Simulation summary

* Nb5B6 (space group Cmmm), with the a axis shorter than b: PBEsol (remark: not checked against measurements) Fermi surface area summed over both spins 24.8 Å⁻², mean Fermi velocity 6.35 ×10⁵ m/s, density of states at the Fermi level 0.277 states/(eV atom)
* Lu-Au-In compound Lu2Au2In (space group No. 127): r2SCAN with spin–orbit coupling (remark: not checked against measurements; the lattice has imaginary phonons at 295 K in one or more functionals) Fermi surface area summed over both spins 17.9 Å⁻², mean Fermi velocity 5.60 ×10⁵ m/s, density of states at the Fermi level 0.515 states/(eV atom)